NiSeTe [P2₁3] by DFT (PBEsol) (remark: without LO-TO splitting) -> top zone-centre optical mode 204 cm-1
Sc2Hf3Fe [P63/mmc] by hybrid DFT (HSE06) -> cell volume per atom 21.2 Å3/atom
Ge₃Sn [R3m], at a pressure of 1.5 GPa by rSCAN -> theoretical E_gap 0.00 eV
BiCl₆Ga [R3̄] by LDA (VWN) -> theoretical E_gap 2.31 eV
HfZrTi2Nb4Ge4 [Amm2], +2% uniaxial strain along [100], other dimensions held by DFT (PBEsol) -> D(E) averaged from about 0.4 eV below to about 0.4 eV above EF 0.571 states/eV per atom, strain energy Es 6.079 meV atom⁻¹, σ (uniaxial, tension positive) 5.838 GPa
2H-MoTe₂ [P6₃/mmc], (112̄0)-plane biaxial strain: +0.75% by DFT (LDA) (remark: doubtful) -> electron effective mass 0.45 m0
AsV [I4₁md] by r2SCAN+rVV10 -> cell volume per atom 14.9 Å3/atom
SrMnCdP [P4/nmm] by PET-OMat-S (machine-learned potential) -> heat of formation -0.56 eV atom⁻¹
Nb₁₁V [Cmmm] by GFN1-xTB (tight binding) -> cell volume per atom 18.1 Å3/atom
F₆IrY [R3̄] by mBEEF (remark: doubtful) -> electron effective mass 1.50 m0
C₄Hf₅N [Immm] by GAM -> cell volume per atom 12.2 Å3/atom
Al₃AsSb₂ [Cmcm], -2.4% strain applied along the [001] axis by DFT (r2SCAN) -> lattice parameter a 12.17 Å, b-axis lattice constant 6.979 Å, c-axis lattice parameter 6.055 Å, ρ 5.160 g/cc, average nearest-neighbor distance 2.697 Å, min. As–1NN distance 2.602 Å
O₃Ru₂ [C2/m] by DFT (PBEsol) -> D(E) averaged from about 0.2 eV below to about 0.2 eV above EF 0.436 states/eV per atom
AgAlHfPd [P4̄3m] by DFT (LDA) (remark: doubtful: it includes the strain energy of another functional's geometry) -> total-energy difference E − E(ordered F4̄3m) 7.470 meV atom⁻¹
Sr2CuPBi [P21/m] by MACE-MPA-0 (machine-learned potential) (remark: without LO-TO splitting) -> top zone-centre optical mode 336 cm-1
Hf₆RuSeTe [P6̄] by PET-OMat-S (machine-learned potential) -> C44 66.08 GPa, Poisson's ratio (Voigt–Reuss–Hill average) 0.323, isotropic aggregate VP 3.789 km s⁻¹, isotropic aggregate VS 1.939 km s⁻¹, Debye temperature (elastic) 236.7 K
C5F3BrOS [P21/c] by HSE06+D3 -> ρ 2.188 g/cc, average nearest-neighbor distance 1.391 Å, lattice parameter a 4.385 Å, b-axis lattice constant 8.379 Å, c-axis lattice parameter 20.29 Å, lattice angle β of the conventional cell 93.89 °
Hg₄SSeTe₂ [C2] by DFT (r2SCAN) -> total-energy difference E − E(ordered I4̄2m) -9.955 meV atom⁻¹
PtS₈Sn₂Ti [Cm] by hybrid DFT (HSE06) -> theoretical lowest direct bandgap 1.086 eV
MoPt₂ [Immm], (010)-plane biaxial strain: -1% by DFT (r2SCAN) -> D(E) averaged from about 0.2 eV below to about 0.2 eV above EF 0.587 states/eV per atom, average vF 5.642 10⁵ m/s, strain energy Es 4.081 meV atom⁻¹, average in-plane normal stress (+ tensile, − compressive) -4.525 GPa
monoclinic NiO₄W by HSEsol -> theoretical E_gap 3.23 eV; vs experiment: band gap 2.97 eV (wolframite)
WNb2Ge2Si4 [C2/m] by vdW-DF3-opt1 -> D(E) averaged from about 0.2 eV below to about 0.2 eV above EF 0.277 states/eV per atom
MoRu [R3̄m] by DFT (LDA) -> cell volume per atom 14.0 Å3/atom
Cd2SnSiP4 [I-4] by PET-OMAD-S (machine-learned potential) -> cell volume per atom 22.9 Å3/atom